Within PBEsol on HSE06 geometries, the complex formed by a missing Zn atom and a substitutional S impurity at the O site in wurtzite ZnO (charge -1, spin 1/2, about Cs symmetry, nucleus: Zn with 4 O at 1.90 to 2.03 Å, 4.14 Å from the atom with the most spin, mean of 2 alike) (remark: this charge is never the stable one; the isotropic part lacks core polarization) is found to have an isotropic hyperfine coupling constant of ⁶⁷Zn of -3.26 MHz and a ⁶⁷Zn dipolar hyperfine coupling T (A∥ = a_iso + 2T) of -0.62 MHz.